MgZr2C (space group R-3m, #166) | DFT-PBEsol | K_0 92 GPa
Nb4CuGaC2 (space group P-6m2, #187) | SevenNet-0 (machine-learned potential) | K_0 149 GPa
BaAs2Sb (space group C2/m, #12) | DFT-PBEsol | K_0 35 GPa
CdHg5S4Se2 (space group P1) | rVV10 | K_0 29 GPa
KPtO6I (space group P312, #149) | MACE-MPA-0+D3(BJ) (machine-learned potential) | K_0 53 GPa
Ti4PdHg (space group P4/mmm, #123) | DFT-HSE06 | K_0 140 GPa
MgNi4Sb (space group F-43m, #216) | DFT-PBEsol | K_0 151 GPa
ZrIn6 (space group Fm-3m) | AM05 | K_0 59 GPa
InGaAl2Sb4 (space group I-4) | PET-MAD-S 1.6 (machine-learned potential) | K_0 48 GPa
Cd4S3Te (space group Cmmm) | DFT-PBEsol | K_0 74 GPa
AgCu5 (space group R32, #155) | PET-OMAD-S (machine-learned potential) | K_0 150 GPa
MgYCu2 (space group P63/mmc) | DFT-PBEsol | K_0 78 GPa
Ba2SrInN (space group P4/mmm, #123) | MACE-MPA-0 (machine-learned potential) | K_0 31 GPa
K2Sn2TeSe5 (space group P1, #1) | DFT-PBEsol (remark: doubtful: it relaxed to a cell whose proportions differ from the given one's by over 8%) | K_0 13 GPa
Sc2AlGaW2O12 (space group P-3, #147) | PET-OMat-S (machine-learned potential) | K_0 173 GPa
Zr4CN3 (space group P2/m, #10) | DFT-PBEsol | K_0 254 GPa
SnPtGe (space group F-43m) | DFT-r2SCAN | K_0 117 GPa
TiRu2RhAl2 (space group Cmmm, #65) | DFT-PBEsol | K_0 222 GPa
Pb3Zn2S2Te3 (space group Cm, #8) | DFT-r2SCAN | K_0 23 GPa
La3In2 (space group Immm, #71) | DFT-HSE06 | K_0 42 GPa
Ta5W4 (space group P-3m1, #164) | DFT-PBEsol | K_0 253 GPa
LaInGe (space group P3m1, #156) | DFT-PBEsol | K_0 59 GPa
LiFeI4 (space group I-4, #82) | DFT-PBEsol | K_0 7 GPa
Hg4SSe2Te (space group P4/mmm, #123) | DFT-PBEsol | K_0 65 GPa